Si₃C in P4̄m2 by r²SCAN → states at the Fermi level 0.073 per eV per atom
Mg₃Pt₅ in Cmmm by r²SCAN → states at Fermi level with spin-orbit coupling 0.50 per eV per atom, cohesive energy with spin-orbit coupling 4.59 eV/atom
PrCuPb in P6₃/mmc by r²SCAN → states at Fermi level with spin-orbit coupling 0.25 per eV per atom
Co₃Cr₄(PO₄)₆ in P1̄ by r2SCAN+U → mean Bader charge (Co) 1.48 e, mean Bader charge (Cr) 1.99 e, mean Bader charge (P) 3.89 e, mean Bader charge (O) -1.49 e
LiTlPbCl₄ in P2₁/m by r2SCAN+rVV10 → field gradient Vzz (Pb) 14.0 ×10²¹ V/m², field gradient's asymmetry (Pb) 0.46
CrRh₃S₄ in P4̄3m by r²SCAN → net moment 0.00 μB per atom
Ga₂Br₂Cl in P1̄ by r2SCAN+rVV10 shifted to the HSE06 gap → refractive index at long wavelengths 2.20, electronic permittivity 4.86, refractive index at 589 nm 2.40, birefringence at long wavelengths 0.257, birefringence at 589 nm 0.548, onset of direct absorption at 1 per μm 2.64 eV
In₂Te₂Se in Cc by r2SCAN+rVV10 → electron density of states mass 0.15 m_e, effective density of conduction states at 300 K 1.5e+18 per cm³, distance to the next conduction band 0.13 eV, hole mass 0.67 m_e, hole density of states mass 1.2 m_e, effective density of valence states at 300 K 3.1e+19 per cm³
InNb₃S₆ in P6₃/mcm by r²SCAN → reflectance (450 nm) 40 %, reflectance (550 nm) 38 %, reflectance (633 nm) 34 %, reflectance (650 nm) 33 %
BaMgCdAs₂ in P3m1 by r2SCAN+rVV10 → mean Bader basin volume (Ba) 27.6 Å³, mean Bader basin volume (Mg) 7.3 Å³, mean Bader basin volume (Cd) 23.2 Å³, mean Bader basin volume (As) 38.3 Å³
Re₆IrPd in P6̄m2 by r²SCAN → states at Fermi level with spin-orbit coupling 0.47 per eV per atom
TlAgTeBr₆ in P312 by r2SCAN+rVV10 → electrons per atom (filled shells, Tl 6s) 2.0, band centre from the valence band top (filled shells, Tl 6s) -3.86 eV, electrons per atom (filled shells, Tl 6p) 0.8, electrons per atom (filled shells, Ag 4d) 9.9, band centre from the valence band top (filled shells, Ag 4d) -2.11 eV, electrons per atom (filled shells, Te 5s) 2.0